Computed values

## Au4 Cu6 Pd2 Y1 [Immm, no. 71]
r2SCAN results
net spin moment: 0.00 μB/atom